{"compound": "gas-phase dissociative electron attachment e⁻ + GeHMeCl → GeMeCl + H⁻", "method": "B2GP-PLYP-D3(BJ)//ωB97X-D3(BJ)", "remark": "not checked against measurements", "thermodynamic threshold energy at 0 K [eV]": 1.28}
{"compound": "gas-phase dissociative electron attachment e⁻ + SbMe → Sb + CH3⁻", "method": "r²SCAN-D4//ωB97X-D3(BJ)", "remark": "not checked against measurements", "thermodynamic threshold energy at 0 K [eV]": 2.12}